Calculated properties

Ca3MgAg2 (space group P4/mmm)
functional: PET-MAD-S 1.6 (machine-learned potential)
remark: without LO-TO splitting
top optical phonon: 207 cm⁻¹

TaNb2Mo2Si10 (space group Fmmm), (010) surface, 8.0 Å film
functional: DFT (PBEsol)
density of states within about 0.2 eV of the Fermi level: 0.463 states/eV per atom

Ni5Sn (space group R32), neutral vacancy on the nickel sublattice (next to 9 Ni and 3 Sn), supercell size: 24 atoms, chemical potential limit: Ni-rich
functional: DFT (PBEsol)
defect formation energy: 0.81 eV

HgBr2 (space group P-3m1), neutral Br vacancy, 27-atom cell
functional: r2SCAN+D3(BJ)
mean outward shift of the defect site's first shell of neighbours: 0.149 Å
largest shift of a host atom: 0.149 Å

Ca4Al3GaO10 (space group Cm)
functional: MACE-MPA-0+D3(BJ) (machine-learned potential)
transverse speed of sound in a polycrystal: 4.569 km/s
elastic Debye temperature: 670.4 K

Hf3P (space group I-4), (110) surface, 15.0 Å film
functional: HSE06 hybrid DFT
density of states within about 0.2 eV of the Fermi level: 0.515 states/eV per atom

Ta4Au, thin (001)-oriented layer, ~11 Å thick ({110} of the parent cubic lattice), outermost Ta replaced by V
functional: mBEEF
theoretical band gap: 0.00 eV

pyrite-type PtO2
functional: HSE06 hybrid DFT
theoretical smallest direct gap: 1.538 eV

NaMoF6 (space group Fm-3m), (001) facet, d_slab = 8.4 Å
functional: HSE06 hybrid DFT
net moment: 0.12 μB per atom

LiRuO3 (space group R-3c)
functional: DFT (PBEsol)
remark: doubtful: a missing or small moment may come from starting with too little spin, or none
density of states within about 0.4 eV of the Fermi level: 0.624 states/eV per atom

ordered Mg0.5Zn0.5O (space group Pmma)
functional: MACE-MPA-0 (machine-learned potential)
energy of formation: -2.13 eV per atom

Y3PdAg2 (space group P-3m1), (11-20) surface, 10.0 Å film
functional: HSEsol
theoretical band gap: 0.00 eV

Sr2MgAu4Si3 (space group P-4m2), gallium replacing silicon (4-fold site), 1/12 substitution
functional: r2SCAN+rVV10
density of states within about 0.4 eV of the Fermi level: 0.378 states/eV per atom

YScCu2 (space group P4/mmm), (110) surface, 4.7 Å film
functional: DFT (PBEsol)
surface energy: 1.24 J/m²

Mg6YTi (space group P4/mmm)
functional: DFT (PBEsol)
lattice constant a: 6.417 Å
lattice constant c: 4.369 Å

Hg3STe2 (space group I-4m2)
functional: DFT (PBEsol)
theoretical gap between filled and empty levels: 0.000 eV

CuZrF6 (space group C2/m), (001) facet, d_slab = 8.3 Å
functional: DFT (PBEsol)
net moment: 0.12 μB per atom

Sr6SeTe5 (space group C2/m), bismuth replacing tellurium (site 1 of 3), 1/15 substitution
functional: AM05
theoretical widest gap near the Fermi level: 1.110 eV
theoretical gap between filled and empty levels: 0.000 eV

HfNbV2O8 (space group Cm), Cr substituting for V (6-fold site), 1 in 6
functional: r2SCAN+rVV10
density of states within about 0.4 eV of the Fermi level: 0.094 states/eV per atom
spin polarisation near the Fermi level: 99.96 %
net spin moment of the cell: 10 μB
largest spin moment on one atom: 2.476 μB

KAuCl2 (space group C2/m), (100) surface, 8.1 Å film
functional: WC
electron affinity: 2.63 eV

NiZnAl4 (space group Fddd), silicon replacing aluminum, 1/16 substitution
functional: HSE06 hybrid DFT
substitution energy: 0.24 eV

BaPbHgO2Br2 (space group Cm), neutral bromine on the lead site, simulation box of 28 atoms
functional: DFT (PBEsol)
net spin moment of the cell: 1 μB
largest spin moment on one atom: 0.363 μB

La2Ir2Al3 (space group C2/m)
functional: r2SCAN meta-GGA
lattice constant a: 10.90 Å
lattice constant b: 4.152 Å
lattice constant c: 7.378 Å
density: 8.413 g/cm³
mean distance to the nearest neighbour: 2.708 Å
β of the conventional cell: 118.5 °

SrIrIn4 (space group Pmma)
functional: DFT-LDA
density of states within about 0.4 eV of the Fermi level: 0.284 states/eV per atom

Hf4AlGaN2 (space group P2/m)
functional: SCAN+rVV10
remark: doubtful: it includes the strain energy of another functional's geometry
energy of mixing from Hf2GaN and Hf2AlN in the R-3m structure: 0.420 meV/atom

Ga4AlPSb4 (space group R3m), cadmium replacing gallium (site 3 of 4), 1/12 substitution
functional: r2SCAN+SOC
remark: doubtful: it includes the strain energy of another functional's geometry
substitution energy: 0.77 eV

Ti2NbGe6 (space group C222)
functional: r2SCAN+D3(BJ)
density of states within about 0.2 eV of the Fermi level: 0.322 states/eV per atom

Ta5W3 (space group P4/mmm), (110) facet, d_slab = 6.8 Å
functional: r2SCAN meta-GGA
remark: doubtful
density of states within about 0.2 eV of the Fermi level: 0.822 states/eV per atom

YPt4Ga2Al (space group R-3m), In substituting for Al, 1 in 4
functional: LAK
density of states within about 0.4 eV of the Fermi level: 0.258 states/eV per atom

Zn3In, (001) film, about 8 Å thick, with Al for the outermost In
functional: HSE06 hybrid DFT
work function: 4.09 eV

Ba4BiI5 (space group Immm), (100) surface, 10.3 Å film
functional: DFT (PBEsol)
ionization potential: 3.23 eV

Ga6Se5S (space group Cm), isolated sheet, 2L
functional: HISS
remark: doubtful
hole mass (harmonic mean over directions): 4.012 m_e